DFT results

| Formula | Case | Theory | Remark | Result |
|---|---|---|---|---|
| α-cristobalite SiO2(101) with 4.9 single silanols per nm² | band of the antisymmetric C-H stretch of CH3 bonded to N (the higher in wavenumber of 2 such; 5 modes per cell) at the reacting site after the step O-H* + Mo(NMe2)4 → O-Mo(NMe2)3* + HNMe2, 1.6 nm² cell | rev-vdW-DF2 | not checked against measurements; the product may have lower forms | per-cell infrared absorption intensity for light polarized normal to the surface 4.0 km/mol |
| OH-terminated amorphous InGaZnO4 (6.9 OH nm⁻²) | band of the bend of OH bonded to Si (one mode per cell) at the reacting site after the step O-SiH3* + H2O → O-SiH2(OH)* + H2 (earlier: SiH3(NiPr2) binds at O-H and loses NiPr2 as HNiPr2), A_cell = 1.2 nm² | rev-vdW-DF2 | not checked against measurements; one small patch, and a learned potential made the glass; the product may have lower forms | per-cell infrared absorption intensity for light polarized normal to the surface 3.5 km/mol |
| β-Si3N4(0001) with 6.0 NH2/nm² and 6.0 NH/nm² | band of the symmetric N-H stretch of hydrogen-bonded NH2 bonded to Hf and Si (one mode per cell) at the reacting site before the step N-H* + N-HfCl3* → (N)2HfCl2* + HCl (earlier: HfCl4 binds at N-H and loses Cl as HCl), A_cell = 1.5 nm² | PBEsol | not checked against measurements; rough, from few k-points | in-plane infrared intensity I_x + I_y per cell 190 km/mol |
| bare p(2x2) Ge(100) slab with buckled Ge–Ge dimers | band of the scissor of CH2 bonded to C and N (mixed with the antisymmetric deformation of CH3 bonded to N; antisymmetric deformation of CH3 bonded to C; 4 modes per cell) at the reacting site after the step Hf(NEtMe)4 → Hf(NEtMe)3* + NEtMe*, A_cell = 1.3 nm² | r²SCAN+rVV10 | not checked against measurements; the product may have lower forms | per-cell infrared absorption intensity for light polarized normal to the surface 3.2 km/mol |
| slab of Si(001) with an otherwise unterminated 2×1 surface | band of the rock of SiH2 bonded to two Ge (one mode per cell) at the reacting site before the step SiH2* → SiH* + H* (bridging neighbouring atoms of two dimers in one row (Ge and Ge)), A_cell = 2.4 nm² | r²SCAN+rVV10 | not checked against measurements | per-cell infrared absorption intensity for light polarized normal to the surface 0.7 km/mol |
| aminated monoclinic HfO2(001) with 3.8 bridging NH2 and 3.8 bridging OH per square nanometre | band of the antisymmetric N-H stretch of NH2 bonded to two Hf (3 modes per cell) at the reacting site before the step N-H* + HfCl4 → N-HfCl3* + HCl, A_cell = 1.1 nm² | PBEsol | not checked against measurements; rough, from few k-points | in-plane infrared intensity I_x + I_y per cell 12 km/mol |